{"formula": "LiNbO2", "sg": "P6_3/mmc", "case": "Ir_Li, 12.5% Ir doping", "xc": "r²SCAN0", "calculated max. energy gap near EF [eV]": 3.116, "calculated E_LUMO − E_HOMO [eV]": 3.116, "M_tot per cell [μB]": 2, "maximum local spin moment [μB]": 1.542}
{"formula": "Cu2HgSeSiTe3", "sg": "Cm", "case": "In_Hg, on 1 of 4 sublattice sites", "xc": "r²SCAN+D4", "calculated E_LUMO − E_HOMO [eV]": 0.000}
{"formula": "Pa3As4", "sg": "I-43d", "case": "Bi substituting for As, 1 in 16", "xc": "rMS-RPBEl", "remark": "doubtful: it includes the strain energy of another functional's geometry", "substitutional energy [eV]": 1.99}
{"formula": "SrRuRhSi2", "sg": "I-4m2", "xc": "r²SCAN", "lattice constant a [Å]": 4.181, "c-axis lattice parameter [Å]": 10.39, "volumetric mass density [g cm⁻³]": 6.356, "nearest-neighbor distance averaged over all atoms [Å]": 2.558, "minimum interatomic distance [Å]": 2.370}
{"formula": "LaP2PdRh", "sg": "P4/nmm", "xc": "r²SCAN", "ΔEf [eV/atom]": -1.21}
{"formula": "Ag2Au", "sg": "I4/mmm", "case": "V_Ag^0, calculated in a cell of 27 atoms", "xc": "r²SCAN", "mean outward NN displacement Δr around the defect [Å]": -0.037, "largest host-atom relaxation distance [Å]": 0.059}
{"formula": "RbMgCrF6", "sg": "P312", "case": "K substituting for Rb, 16.7% K", "xc": "PBEsol", "M_tot per cell [μB]": 18, "maximum local spin moment [μB]": 2.505}
{"formula": "Hf2Ir2La", "sg": "I4/mmm", "case": "(100) surface, d_slab = 8.9 Å", "xc": "LDA", "electron work function [eV]": 3.89}